Computed values

| Crystal | Space group | Theory | Remark | Formation energy referenced to the P63/mmc phases of K$_{5}$AuAs$_{2}$ and K$_{5}$AuP$_{2}$ [meV atom⁻¹] |
|---|---|---|---|---|
| hexagonal K$_{5}$AuAsP | P6$_{3}$mc | HSE06+D3(BJ) | doubtful: it includes the strain energy of another functional's geometry | -0.291 |